Calculated properties

monoclinic hafnium dioxide (P21/c, monoclinic), pair made of an yttrium atom occupying a hafnium lattice site and the hydrogen interstitial, charge -1, spin 1/2, about C1 symmetry, nucleus: Hf with 7 O at 2.07 to 2.25 Å, 3.19 Å from the atom with the most spin | PBEsol on HSE06 geometries (remark: hardly checked against measurements for such a metal; this charge is never the stable one; the orbital term is left out, and may be large; the isotropic part lacks core polarization) | Hf-177 isotropic HFCC: -10.6 MHz | ¹⁷⁷Hf dipolar HFC A_dip (A∥ = A_iso + 2A_dip): 5.52 MHz